Calculated properties

1. rhombohedral Sr₆YCr(BO₃)₆ (space group R3̄): HSE06 theoretical least direct gap 5.45 eV, density 4.29 g/cm³, energy above competing phases -11 meV/atom
2. monoclinic Y₂IrO₆ (102̄) (space group P2₁/c): r2SCAN surface energy 0.75 J/m²
3. tetragonal InSn₂As (space group I4̄2d): r2SCAN+rVV10 density 5.57 g/cm³, energy above competing phases 167 meV/atom, cohesive energy 3.17 eV/atom, states at Fermi level 0.01 per eV per atom
4. orthorhombic SrPdGa₃ (space group Cmcm): LDA net moment 0.00 μB per atom
5. rhombohedral Sb₈Te₉ (space group R3̄m): r2SCAN+D4 energy of formation -0.11 eV per atom
6. orthorhombic TiV₂C₂ (103) (space group Immm): PBEsol work function 4.21 eV
7. Mg2HgS3 (space group Fdd2): r2SCAN net moment 0.00 μB per atom
8. rhombohedral Sc₂CuAl₃ (space group R3̄m): r2SCAN (remark: the magnetic order is undecided) net moment 0.00 μB per atom
9. hexagonal Bi₃Cd₅O₁₂ (213̄0) (space group P6̄2m): r2SCAN (remark: perhaps lowered by a distortion) surface energy 0.78 J/m²
10. orthorhombic Sc₅Se₃ (space group Pnma): r2SCAN net moment 0.00 μB per atom
11. Ag2InGaS4 (space group I-4), (102) surface: r2SCAN+rVV10 surface energy 0.63 J/m²
12. Ca7Pd8InTe8O48 (space group P1): r2SCANh (remark: the magnetic order is undecided) largest atomic moment 0.57 μB, magnetisation 0.01 T
13. monoclinic InNbO₄: HSE06 theoretical least direct gap 4.96 eV, theoretical band gap with spin-orbit coupling 4.84 eV
14. Ho3GaS6 (space group Cmc21): r2SCAN shear modulus 34 GPa, Young's modulus 89 GPa
15. CsCl-type ScCo: r2SCAN root-mean-square Fermi velocity 5.12 10⁵ m/s, plasma frequency along a 3.52 eV, plasma frequency along b 3.52 eV, plasma frequency along c 3.52 eV
16. monoclinic Ni₃Pd₄ (space group C2/m): r2SCAN elongation of the equilibrium shape 1.004, flatness of the equilibrium shape 1.01, mean surface energy of the equilibrium shape 1.63 J/m², formation energy of a 5 nm particle 0.209 eV per atom, sphericity of the equilibrium shape 0.92
17. triclinic Sr₁₆Si₇O₂₉(NO₃) (space group P1), (101̄) slab: r2SCAN surface energy 0.91 J/m²
18. monoclinic CdAl₄P₄Se (space group Cm): HSE06 theoretical band gap 2.51 eV
19. tetragonal Cd₄ZnTe₅ (space group I4̄): r2SCAN+rVV10 mean surface energy of the equilibrium shape 0.38 J/m², share of the equilibrium shape on its main form of face 67 %, flatness of the equilibrium shape 1, elongation of the equilibrium shape 1, sphericity of the equilibrium shape 0.90, formation energy of a 5 nm particle -0.412 eV per atom
20. monoclinic CuPtTe₄ (space group P2/m): r2SCAN volume 25.1 Å³ per atom
21. orthorhombic InVO₄ (space group Cmcm): r2SCAN, quasi-harmonic to first order mean linear thermal expansion at 300 K by r2SCAN 4.8 10⁻⁶/K, mean linear thermal expansion from 300 to 1000 K by r2SCAN 6.0 10⁻⁶/K, mean Grüneisen parameter at 300 K by r2SCAN 0.52, thermal pressure coefficient at 300 K by r2SCAN 1.15 MPa/K
22. hexagonal ZrFe₆Ge₆ (space group P6/mmm): r2SCAN energy of the cheapest swap of two unlike atoms 2.65 eV
23. tetragonal Fe₂Zn₃ (space group I4/mmm): r2SCAN density 7.83 g/cm³, energy above competing phases 45 meV/atom, cohesive energy 2.73 eV/atom, states at Fermi level 0.45 per eV per atom
24. orthorhombic HfPtAl (space group Pnma): r2SCAN energy of formation -1.09 eV per atom
25. orthorhombic TmMnO₃: r2SCAN+U (remark: 4f levels left out) theoretical least direct gap 0.57 eV
26. rhombohedral Rb₄SrI₆ (space group R3̄c): HSE06 theoretical band gap 4.71 eV
27. orthorhombic Nb₅Te (space group Cmmm): r2SCAN density 8.86 g/cm³, energy above competing phases 75 meV/atom, cohesive energy 5.84 eV/atom, states at Fermi level 0.62 per eV per atom
28. tetragonal W₁₁Al₄ (100) (space group P4₂/mnm): r2SCAN work function 4.72 eV
29. triclinic Tl₂CN₂ (space group P1̄): r2SCAN+rVV10 exfoliation energy 21.2 meV/Å²
30. Cu2CdSnTe4 (space group I-42m), (001) surface: r2SCAN+rVV10 ionization potential 4.84 eV
31. Ba7ZnW8O32 (space group P1), no spin: B3LYP theoretical band gap 6.12 eV
32. orthorhombic GaAlN₂ (space group Pna2₁): the study of doping limits (r2SCAN, against HSE06's band edges) n-type doping limit below the conduction-band bottom -0.43 eV, p-type doping limit above the valence-band top 0.27 eV, higher doping limit 0.27 eV